Calculated properties

When an N atom (bonded to 3 C, and to Ru of the surface; one of 2 alike) of intact adsorbed 1,3-dimethylimidazol-2-ylidene on uncovered (0001) face of ruthenium (surface coverage 0.99 nm⁻²) is calculated with r2SCAN ΔSCF on r2SCAN+rVV10 geometries (remark: its lab check passed, but had no case like this), the N 1s core-level binding energy relative to E_F (calibrated against one experimental peak) is 400.18 eV.
We ran r2SCAN+rVV10 on HfCl4 adsorbed on a full inhibitor layer of butanethiol (bound by BuSH + OH* → C4H9S* + H2O; 5.7 per nm²), less one molecule per cell, on native cobalt oxide, modelled as wurtzite CoO(0001) with 5.7 bridging OH/nm² (1.40 nm² supercell) (remark: not checked against measurements; includes a rearrangement of the surface) and found that its molecular E_ads, negative for exothermic adsorption is -1.04 eV.
When one adsorbed Hf atom on an Ta(110) substrate is calculated with DFT (PBEsol) (remark: the same calculation in r2SCAN+rVV10 missed its lab check on barriers), the E_a for hopping along the fast-diffusion direction is 0.369 eV.
When F on O's site next to a vacancy of O in α-Al2O3 [R-3c] (charge +1, atom: O with 4 Al at 1.88 to 1.96 Å, 2.6 Å from the defect) is calculated with PBEsol ΔSCF on r2SCAN geometries (remark: such values missed their lab check), the O 1s BE shift vs. pristine crystal is 0.48 eV.
When the gas-phase reaction SnMe3(iPr-amd) → SnMe3 + iPr-amd (iPr-amd: N,N'-diisopropylacetamidinato) is calculated with r2SCAN-D4//PBE0-D3(BJ) (remark: not checked against measurements), the enthalpy of bond dissociation at 298 K is 278.9 kJ mol⁻¹.
We ran r2SCAN on r2SCAN+rVV10 geometries on a surface Zr atom (bonded to 6 O, and to Cl of the adsorbate; 1.2 Å below the adsorbate-free surface's top heavy atom; one of 4 alike) beside the adsorbed product of the step HfCl4 → HfCl3* + Cl* on clean m-ZrO2(-111) (surface coverage 0.75 nm⁻²) (remark: the product may have lower forms) and found that its ground-state QTAIM charge of Zr is 2.62 e, its atoms-in-molecules (AIM) charge on Zr with the core vacancy present and its charge counted is 2.65 e and its CLS_max − CLS_min for Zr 3d5/2 over like atoms (initial state) is 0.36 eV.
When Ti-site-substituted BaTiO3 in the perovskite structure (2 Zr per 8 f.u.) (one quasi-random cell, stress-free, space group Cm, pseudocubic axes a ≤ b ≤ c, single domain at 0 K and fixed strain) is calculated with DFT-LDA (remark: the same calculation in r2SCAN+rVV10 missed its lab check; seems to include a switch that may be irreversible; the cell is polar, so this may be a frozen ferroelectric's response), the secant permittivity along b between ±1 MV/cm is 176, the b-axis induced polarization at E = 1 MV/cm (stiffer bias polarity) is 4.57 μC cm⁻², the energy storage density at 1 MV/cm along b, in the stiffer direction is 2.19 J/cm³, the induced polarization along b at 1 MV/cm for the field polarity with the larger response is 26.44 μC cm⁻² and the stored energy density at 1 MV/cm along the b axis for the softer field polarity is 3.32 J/cm³.
When the gas-phase reaction Sc(NMe2)3 → ScH(NMe2)2 + MeN=CH2 is calculated with PBE0-D3(BJ) (remark: not checked against measurements), the heat of reaction at 298 K (ΔH, negative if exothermic) is 202.9 kJ mol⁻¹ and the reaction entropy at 298 K and 1 bar is 174 J/(mol K).
We ran rev-vdW-DF2//r2SCAN+rVV10 on atomic O adsorbed on GaN(0001), with three Cl for every four top Ga atoms (coverage 0.95 per nm²) (remark: not checked against measurements; the slab has an unscreened polarization field; a bond of the surface opens) and found that its E_ad (negative values indicate attraction to the surface) is -2.81 eV and its E_ads (vs. ½ O2) is 0.27 eV.
We ran rev-vdW-DF2 on the elementary step CH3C(CH)NC(CH3)(O)NC(CH2)CH2* + * → CH3C(CH)NC(CH3)O* + CH2C(CH2)N* on Cu(111) (remark: not checked against measurements) and found that its ΔE_rxn (species adsorbed separately) is -0.34 eV.
We ran r2SCAN+rVV10 on the reaction Si-H* + MoCl5 → Si-Cl* + MoHCl4 at a full inhibitor layer of butylphosphonic acid (bound by BuPO3H2 + H* → PC4H10O3* + H2; 5.1 per nm²), less one molecule per cell, on Si(100)-(2×1) with two H per dimer, one on each dimer atom (1.18 nm² supercell) (remark: not checked against measurements; a structure isn't fully relaxed; from a constrained structure, not a true saddle) and found that its TS energy relative to separated reactants is 1.35 eV, its activation energy from the adsorbed state is 2.03 eV and its shift of the transition-state energy by the inhibitor, inhibited less uninhibited surface, each at its best site is 1.40 eV.
When the reaction Al(CH3)3* → Al(CH3)2* + CH3* on Al/Ni-terminated NiAl(110) is calculated with rev-vdW-DF2 (remark: this method puts whole depositions too far uphill), the ΔE_rxn (species adsorbed separately) is -0.11 eV.
When Li2Pd [No. 191] (at the r2SCAN equilibrium geometry) is calculated with r2SCAN + Boltzmann transport with a constant relaxation time (remark: this method missed its lab check on Hall coefficients for a constant mean free path; the lattice has imaginary phonons at 295 K in one or more functionals; so anisotropic that a polycrystal's value can lie far from the mean), the initial slope dρ_H/dB of the ordinary Hall resistivity for B ∥ a at 295 K (negative if electron-like) is -0.994 ×10⁻¹⁰ m³/C, the low-field ordinary Hall coeff. (295 K, B ∥ c, n-type negative) is -0.447 ×10⁻¹⁰ m³/C and the directional mean of the ordinary Hall coefficient for ω_cτ ≪ 1 at 295 K (R_H < 0 for electrons) is -0.812 ×10⁻¹⁰ m³/C.
When O-deficient, Ba-doped monoclinic Hf0.5Zr0.5O2 (P21/c), 6.25% of cation sites holding Ba and 3.12% of O sites empty for charge neutrality (+2% biaxial strain relative to the polar phase's (111) plane, lowest-energy orientation for this phase, one Hf15Zr15Ba2O62 SQS cell) is calculated with DFT-LDA (remark: not checked against measurements), the mean static dielectric constant at fixed strain is 19.7, the static relative permittivity perpendicular to the film plane, strain held fixed, long axis inclined about 55° and twofold axis about 55° to the normal, the normal within the obtuse monoclinic angle is 20.5, the ⟨ε_∞⟩ is 5.24, the smallest eigenvalue of the static ε_r tensor at zero strain change is 16.8, the intermediate principal value of the clamped static dielectric tensor is 20.9 and the largest eigenvalue of the static dielectric tensor at fixed strain is 21.4.
When the Mo(NH3)Cl4(ad) → Mo(HCl)(NH2)Cl3(ad) step on the Mo/N termination of β-Mo2N(001) is calculated with harmonic transition-state theory on rev-vdW-DF2 (remark: this method missed its lab check on barriers), the 200 °C forward rate constant, log10(k/s⁻¹) is -0.7, the 300 °C forward rate constant, log10(k/s⁻¹) is 1.5, the 400 °C forward rate constant, log10(k/s⁻¹) is 3.1 and the log₁₀ of the backward rate constant k_b (s⁻¹) at 300 °C is 10.5.
When the gas-phase dissociative ionization e⁻ + CH3C≡CH → CH2C≡CH + H⁺ + 2 e⁻ (parent molecule: propyne) is calculated with B2GP-PLYP-D3(BJ)//ωB97X-D3(BJ) (remark: this method's mean absolute error is over its lab check's limit), the thermochemical threshold at 0 K is 17.39 eV.
We ran RPBE on diffusion of the interstitial C along the Σ5 (310)[001] symmetric tilt grain boundary in CsCl-type RhAl (remark: not checked against measurements) and found that its energy change on moving the defect from bulk RhAl to the boundary (negative if energetically favourable) is -2.52 eV.
When gaseous SeHCl (name: chlorohydridoselenium) is calculated with ωB97M-V//ωB97X-D3(BJ), the Se 4p character of the vertically ionized orbital is 79 %, the Cl 3p character of the vertically ionized orbital is 20 % and the r_rms (ionized orbital, vertical ionization) is 1.6 angstrom.
When the point defect O_{i} in baddeleyite-type HfO2 (total spin moment of 1 μB in the +1 charge state and 0 μB in the 0 charge state) is calculated with DD-r2SCAN (remark: such values missed their lab check), the vertical optical emission energy, conduction band to defect, charge +1 before capture is 3.39 eV.
When a Ga atom (neighbours O at 1.83, 1.85 and 1.90 Å; nearest metal Zn at 2.87 Å; 1.69 Å from the defect) with the most spin in its sphere at an O vacancy (charge +1; the missing O was bonded to 1 In, 1 Ga and 1 Zn; nearest metals Ga at 1.7 Å, Zn at 1.9 Å, In at 2.3 Å, Ga at 2.8 Å and Ga at 3.3 Å) in underdense amorphous InGaZnO4 of density 5.53 g/cm³ is calculated with LAK on r2SCAN geometries (remark: a learned potential made the glass; this form is never the stable one in HSE06), the local s spin magnetization inside the PAW sphere is 0.085 electrons, the p-electron spin moment of the atom within its PAW sphere is 0.098 electrons and the on-site d spin population (PAW sphere) is 0.009 electrons.
When the reaction 2 IrSi(s) + SiH2I2(g) → 1/2 Ir4Si5(s) + 1/2 SiI4(g) + H2(g) is calculated with RPBE//rev-vdW-DF2 (remark: not checked against measurements), the ΔE_el for the reaction is -0.20 eV, the reaction free energy ΔG(T = 200 °C, p_i = 1 bar for each gas) is -0.32 eV, the reaction free energy ΔG(T = 300 °C, p_i = 1 bar for each gas) is -0.35 eV and the reaction free energy ΔG(T = 400 °C, p_i = 1 bar for each gas) is -0.37 eV.
We ran r2SCAN+rVV10//rev-vdW-DF2 on the surface reaction SiHN(CH3)2_ads → SiN(CH3)2_ads + H_ads on C54-type TiSi2(131) terminated by both Si and Ti atoms (axis convention a < b < c) (remark: not checked against measurements) and found that its ΔE_rxn (species adsorbed separately) is 0.07 eV.
When the gas-phase dissociative electron attachment e⁻ + SiCl(OMe) → Si(OMe) + Cl⁻ is calculated with B2GP-PLYP-D3(BJ)//ωB97X-D3(BJ) (remark: not checked against measurements), the thermochemical threshold at 0 K is 1.08 eV.
We ran r2SCAN meta-GGA on β-Ga2O3 (space group C2/m) doped with 9.5×10²⁰ cm⁻³ Ta substituting for 2.5% of the Ga (ordered neutral dopants, site CN = 6 (O neighbors), undoped-host lattice (r2SCAN), w/o SOC) (remark: the same calculation in HSE06 missed its lab check) and found that its Fermi level position above the VBM is 4.064 eV, its absorption-edge blueshift is 1.105 eV, its electron optical effective mass is 0.438 m0 and its bare plasma frequency ω_p is 1.73 eV.
When MoO2Br2 adsorbed on a full inhibitor layer of (dimethylamino)trimethylsilane (bound by SiMe3(NMe2) + H* → SiC3H9* + C2H7N; 2.8 per nm²) on amorphous SiO2 with 4.1×10¹⁴ OH/cm² (1.45 nm² supercell) is calculated with r2SCAN+rVV10 (remark: not checked against measurements; one patch of a glass that a learned potential made; the slab has a lower form), the molecular E_ads, negative for exothermic adsorption is -0.46 eV.
When Mn on Ge's site in GeSi3 [P-4m2] (an ordered alloy) is calculated with DD-RSH-CAM (remark: a charge may not be stable; this method missed its lab check), the highest stable defect charge state is 1 e.
When InP (F-43m) with C on 6.25% of the P sites (1.2×10²¹ cm⁻³) (periodic array of neutral dopants, at the undoped r2SCAN+rVV10 lattice, no spin-orbit coupling) is calculated with HSE06 on r2SCAN geometries (remark: this method missed its lab check), the absorption-edge blueshift is 0.307 eV, the hole effective mass from the plasma frequency is 0.534 m0 and the bare plasma frequency ω_p is 1.78 eV.
When the third intermediate in the aqueous cleavage of the Si-N bond of SiF3-NHSiH3 (a cluster model of silicon nitride) by H3PO4 with H3O⁺ (3 further explicit waters, etchant at 1 mol/L, its parts already together, associative path; at this point: adduct) is calculated with B3LYP-D4/C-PCM, the silicon–nitrogen separation along the bond to the leaving group is 1.935 angstrom.
When gaseous Li(OAc)⁻ (doublet, anion of: (acetato)lithium) is calculated with ωB97X-D3(BJ) (remark: more diffuse functions might bind the anion more), the Hirshfeld partial charge on lithium is -0.34 e, the Hirshfeld charge on the acetato ligand is -0.66 e, the Li Hirshfeld spin population is 0.96 and the Hirshfeld spin population on the acetato ligand is 0.03.
We ran r2SCAN+rVV10 on SiH4 adsorbed on GaAs(100)-(2×2), ending in As-S pairs (not dissociated, surface concentration 0.78E14 cm-2) (remark: not checked against measurements) and found that its E_ad (negative values indicate attraction to the surface) is -0.30 eV.
When Cl in place of one Rh atom 3.3 Å below the Si-terminated MnP-type RhSi(011) surface (axes b < a < c, Cl relaxes off the site) is calculated with RPBE on rescaled rev-vdW-DF2 geometries (remark: the same calculation in rev-vdW-DF2 missed its lab check on pure metals; a whole plane shifted sideways, so it may depend on the slab's size), the Cl_Rh defect formation energy with chemical potentials fixed by gas-phase HCl minus ½ H2 for Cl and the elemental solid for Rh is 4.93 eV.
When the reaction Mo(CO)6 → Mo(CO)5* + CO* (dissociative adsorption) on unpassivated Mo(110) surface (1.12 nm² surface cell) is calculated with r2SCAN+rVV10 (remark: the saddle covers only a later part of the step), the ΔZPE‡ from the initial state of the path is -0.01 eV and the zero-point energy correction to the transition-state energy relative to the separated reactants is -0.11 eV.